At the PBEsol level, Mn4Fe7RhSi4 in P-43m shows an enthalpy of formation of -0.4 eV atom⁻¹. According to AM05, Ba3La6CoCu2 in P-31m (remark: doubtful: it includes the strain energy of another functional's geometry) has an enthalpy of formation of 0.1 eV atom⁻¹. According to HSE06, Pd3AuIn in Cmcm (remark: doubtful: it includes the strain energy of another functional's geometry) has an enthalpy of formation of -0.4 eV atom⁻¹. At the MS-B86bl level, KHfCl3 in P6_3/mmc (remark: doubtful: it includes the strain energy of another functional's geometry) shows an enthalpy of formation of -1.4 eV atom⁻¹.